Simulation summary

compound	space group	theory	result
FePaOsO6	C2/c	r2SCAN+U	V_zz(Os) 3.53 ×10²¹ V/m²; electric field gradient asymmetry η at the osmium nucleus 0.40; magnitude of the Os quadrupole coupling constant 73.4 MHz; Os NQR frequency ν_NQR (highest line) 37.7 MHz
C14H10Au2CuN6	P21/c	r2SCAN+rVV10	V_zz(Au) -93.3 ×10²¹ V/m²; electric field gradient asymmetry η at the gold nucleus 0.05
Au1 Mg1 Zn1	P63/mmc	r²SCAN	V_zz(Au) 20.0 ×10²¹ V/m²; electric field gradient asymmetry η at the gold nucleus 0.00
Au1 Y1 Zn3	Cmcm	r²SCAN	V_zz(Au) -9.90 ×10²¹ V/m²; electric field gradient asymmetry η at the gold nucleus 0.39; magnitude of the Au quadrupole coupling constant 131 MHz; Au NQR frequency ν_NQR (highest line) 67.1 MHz